Computed values

At the TPSSh level, RbLi2YCl6 in R-3 (+1.8% shear strain between [0001] and [1-100]) shows a theoretical bandgap of 6.36 eV. At the r²SCAN+rVV10 level, GeSe in Cmc2₁, No. 36 (in the SiSe lattice) shows an average nearest-neighbor distance of 2.362 Å and a mean Ge-site bond distance (CN = 4) of 2.402 Å.